First-principles data

K2VF6 (No. 139), bands: r2scan / r2SCAN meta-GGA / bandwidth W of the frontier d manifold: 0.23 eV / maximum hopping amplitude t_max of the frontier d bands: 0.019 eV / variation in orbital energy among the frontier d orbitals: 0.08 eV
CaZnF4 (I41/a) / DD-r2SCANH with spin-orbit coupling / difference between the lowest direct and fundamental band gaps (E_dir − Eg) in DD-r2SCANH: 0.00 eV